Calculated properties

compound, symmetry, system, method, remark, result, measured
Ni, -, "slab model of the (111) surface, about 10 Å thick, with Au for the outermost Ni", GGA-PBE, -, work function 4.99 eV, -
FeW3Co2Ni2, Cmm2, -, GGA-PBEsol, -, energy of formation 0.03 eV/atom, -
scandium gallium nitride (Sc3Ga2N5), C2/m, "(001)-oriented surface, 19.7 Å film", GGA-PBE, -, ionization energy 5.09 eV, -
PdAu intermetallic, R-3m, "Ag substituting for Au, under +0.8% of biaxial strain in the (0001) plane ({111} on the underlying cubic axes), 25% Ag", AM05, doubtful, density of states within about 0.4 eV of the Fermi level 0.600 states/eV per atom, -
Bi4S3Te3, Cm, -, PBE+D3(BJ), -, lattice constant a 7.249 Å; lattice constant b 4.188 Å; lattice constant c 19.43 Å, -
SnGe3Si12, Cm, -, GGA-PBEsol, -, theoretical gap between filled and empty levels 0.152 eV, -
WMo3S6Se2, Cm, "neutral S vacancy (site 3 of 6), 24-atom cell", PBE+D3(BJ), -, theoretical gap between filled and empty levels 0.155 eV, -
SiSe2, C2/c, -, HSE06@PBE, -, theoretical band gap 2.63 eV, SiSe2 (phase not stated): band gap = 2.4 eV
Li3PS2Se2, P-421m, "(100)-oriented surface, 9.2 Å film", LDA, -, ionization energy 5.91 eV, -
rutile VO2, -, "(100)-oriented surface, 9.1 Å film", GGA-PBE, -, work function 5.42 eV, VO2 (P21/c): work function = 4.81 eV
Ag, R-3m, "(11-20)-oriented surface, 5.7 Å film", SCC-DFTB (tight binding), -, density of states within about 0.2 eV of the Fermi level 0.336 states/eV per atom, -
Al3As2Sb, Imm2, "(100)-oriented surface, 6.2 Å film", GGA-PBEsol, -, surface energy 0.76 J/m2, -
Ge7Si, C2/m, "(110)-oriented surface, 13.0 Å film, hydrogen-capped", GGA-PBE, -, surface energy relative to the bulk and H2 molecules 0.298 J/m², -
Pt2Mo-type Ni2V, Immm, "(010)-oriented surface, 8.8 Å film", GGA-PBEsol, -, work function 4.61 eV, -
trigonal Te, -, "(0001)-oriented surface, 4.0 Å film", WC, doubtful: it includes the strain energy of another functional's geometry, surface energy 0.60 J/m2, -
copper tin oxide (CuSnO2), P4mm, "2D sheet, 1 layer", PBE+D3(BJ), -, energy of formation -0.73 eV/atom, -